Simulation summary

We ran r2SCAN on tetragonal silver tungsten sulfide (Ag2WS4) (I-42m, tetragonal) and found that its density-of-states mass of the electrons is 3.24 mₑ, its electron mass in the lightest direction is 1.27 mₑ, its electron mass in the heaviest direction is 3.98 mₑ, its electrons' distance to the next band at their edge is 0.05 eV, its density-of-states mass of the holes in r2SCAN is 3.29 mₑ and its hole mass in the lightest direction is 0.76 mₑ.
When rhombohedral Na2Ti(BO3)2 (R-3, rhombohedral) is calculated with r2SCAN, the density-of-states mass of the electrons is 2.56 mₑ, the electron mass in the lightest direction is 2.55 mₑ, the electron mass in the heaviest direction is 3.79 mₑ, the electrons' distance to the next band at their edge is 0.28 eV, the density-of-states mass of the holes is 23.78 mₑ and the hole mass in the lightest direction is 5.17 mₑ.
When cinnabar (mercuric sulfide) (P3221, trigonal) is calculated with r²SCAN+rVV10, the density-of-states mass of the electrons is 0.59 mₑ, the electron mass in the lightest direction is 0.36 mₑ, the electron mass in the heaviest direction is 0.69 mₑ, the electrons' distance to the next band at their edge is 2.04 eV, the density-of-states mass of the holes is 4.50 mₑ and the hole mass in the lightest direction is 1.39 mₑ. Measurements on HgS (zinc blende, F-43m) find an electron mass of 0.05 m_e.
When trigonal InSnPS (P3m1, trigonal) is calculated with r²SCAN+rVV10, the density-of-states mass of the electrons is 0.19 mₑ, the electron mass in the lightest direction is 0.14 mₑ, the electron mass in the heaviest direction is 0.24 mₑ, the electrons' distance to the next band at their edge is 1.60 eV, the density-of-states mass of the holes is 1.54 mₑ and the hole mass in the lightest direction is 0.15 mₑ.
We ran r2SCAN on cubic BaSbO3 (Fm-3m, cubic) and found that its density-of-states mass of the electrons is 0.72 mₑ, its electron mass in the lightest direction is 0.29 mₑ, its electron mass in the heaviest direction is 0.29 mₑ, its electrons' distance to the next band at their edge is 3.24 eV, its density-of-states mass of the holes is 5.31 mₑ and its hole mass in the lightest direction is 0.62 mₑ.
We ran r2SCAN on rhombohedral boron phosphide (BP) (R3m, rhombohedral) and found that its density-of-states mass of the electrons is 1.62 mₑ, its electron mass in the lightest direction is 0.24 mₑ, its electron mass in the heaviest direction is 1.18 mₑ, its electrons' distance to the next band at their edge is 1.12 eV, its density-of-states mass of the holes is 0.738 mₑ and its hole mass in the lightest direction is 0.358 mₑ. When BP (zincblende, F-43m) is measured, the electron mass is 0.67 m_e (300 K).
When tetragonal Hg2SnSe4 (I-4, tetragonal) is calculated with r²SCAN+rVV10, the density-of-states mass of the electrons is 0.08 mₑ, the electron mass in the lightest direction is 0.08 mₑ, the electron mass in the heaviest direction is 0.10 mₑ, the electrons' distance to the next band at their edge is 1.93 eV, the density-of-states mass of the holes is 1.35 mₑ and the hole mass in the lightest direction is 0.59 mₑ.
We ran r²SCAN+rVV10 on tetragonal Zn3Te2I2 (P-4m2, tetragonal) and found that its density-of-states mass of the electrons is 0.19 mₑ, its electron mass in the lightest direction is 0.19 mₑ, its electron mass in the heaviest direction is 0.22 mₑ, its electrons' distance to the next band at their edge is 0.88 eV, its density-of-states mass of the holes is 1.88 mₑ and its hole mass in the lightest direction is 0.60 mₑ.
We ran r²SCAN+rVV10 on orthorhombic NaZnScTe3 (Cmcm, orthorhombic) and found that its density-of-states mass of the electrons is 1.03 mₑ, its electron mass in the lightest direction is 0.30 mₑ, its electron mass in the heaviest direction is 2.54 mₑ, its electrons' distance to the next band at their edge is 0.20 eV, its density-of-states mass of the holes is 1.14 mₑ and its hole mass in the lightest direction is 0.27 mₑ.
When trigonal Ag2PtBr6 (P-3, trigonal) is calculated with r²SCAN+rVV10, the density-of-states mass of the electrons is 4.90 mₑ, the electron mass in the lightest direction is 1.45 mₑ, the electron mass in the heaviest direction is 2.99 mₑ, the electrons' distance to the next band at their edge is 0.29 eV, the density-of-states mass of the holes is 5.88 mₑ and the hole mass in the lightest direction is 2.18 mₑ.
We ran r²SCAN+rVV10 on monoclinic Cs2TlSbI6 (C2/m, monoclinic) and found that its density-of-states mass of the electrons is 0.35 mₑ, its electron mass in the lightest direction is 0.17 mₑ, its electron mass in the heaviest direction is 1.16 mₑ, its electrons' distance to the next band at their edge is 0.12 eV, its density-of-states mass of the holes is 0.16 mₑ and its hole mass in the lightest direction is 0.14 mₑ.
We ran r²SCAN+D4 on hexagonal ArAs2 (P63/mmc, hexagonal) and found that its density-of-states mass of the electrons is 2.10 mₑ, its electrons' least distance to the next band, among the states near their edge is 0.00 eV, its electron mass in the lightest direction is 0.23 mₑ, its electron mass in the heaviest direction is 4.47 mₑ, its electrons' distance to the next band at their edge is 0.08 eV and its density-of-states mass of the holes is 2.03 mₑ.
We ran r²SCAN+rVV10 on monoclinic NbS2ICl (Cm, monoclinic) and found that its density-of-states mass of the electrons is 2.37 mₑ, its electron mass in the lightest direction is 0.88 mₑ, its electron mass in the heaviest direction is 6.00 mₑ, its electrons' distance to the next band at their edge is 0.35 eV, its density-of-states mass of the holes is 5.33 mₑ and its hole mass in the lightest direction is 0.20 mₑ.
We ran r²SCAN+rVV10 on trigonal BaCd2Sb2 (P-3m1, trigonal) and found that its density-of-states mass of the electrons is 0.43 mₑ, its electron mass in the lightest direction is 0.08 mₑ, its electron mass in the heaviest direction is 8.74 mₑ, its electrons' distance to the next band at their edge is 1.28 eV, its density-of-states mass of the holes is 0.58 mₑ and its hole mass in the lightest direction is 0.24 mₑ.
When orthorhombic LuInGa2O6 (Pna21, orthorhombic) is calculated with r2SCAN, the density-of-states mass of the electrons is 0.31 mₑ, the electron mass in the lightest direction is 0.30 mₑ, the electron mass in the heaviest direction is 0.32 mₑ, the electrons' distance to the next band at their edge is 2.02 eV, the density-of-states mass of the holes is 13.63 mₑ and the hole mass in the lightest direction is 6.79 mₑ.
We ran r²SCAN+rVV10 on trigonal Cu2PtBr6 (P-31m, trigonal) and found that its density-of-states mass of the electrons is 2.00 mₑ, its electron mass in the lightest direction is 0.36 mₑ, its electron mass in the heaviest direction is 0.68 mₑ, its electrons' distance to the next band at their edge is 0.04 eV, its density-of-states mass of the holes is 1.61 mₑ and its hole mass in the lightest direction is 0.85 mₑ.